Simulation summary

| Formula | Case | Method | Remark | Result |
|---|---|---|---|---|
| a free-standing (111) film of 5 cation layers cut from polar orthorhombic (Pca21) Hf0.5Zr0.5O2 | polar axis c, Hf and Zr in alternate planes, with 2 × (F⁻ added on the positive face and O replaced by F on the negative face) per 45 Å² cell | r2SCAN+rVV10 | the same calculation in HSE06 missed its lab check; it may have no barrier to the lower form; only metastable; the k-mesh can miss a band edge | ionisation energy (from the bulk band edge, polarization's positive face) 6.72 eV; ionisation energy (from the bulk band edge, polarization's negative face) 6.59 eV |
| slab model of the antipolar orthorhombic Pbca ZrO2 (211) surface (free-standing, 4 cation layers) | orientation given in the axes of a 10.1 × 5.3 × 5.1 Å cell, both faces clean | r2SCAN+rVV10 | the same calculation in HSE06 missed its lab check; the k-mesh can miss a band edge | ionisation energy (from the bulk band edge, mean of both faces) 7.43 eV |
| m-HfO2 (101) slab in vacuum (P21/c, 8 cation layers) | clean surface | one-shot HSE06 on r2SCAN+rVV10 orbitals and geometries | not checked against measurements; the k-mesh can miss a band edge | ionisation energy (mean of both faces) 7.14 eV; electron affinity (mean of both faces) 1.53 eV; theoretical band gap (counting any surface states) 5.62 eV |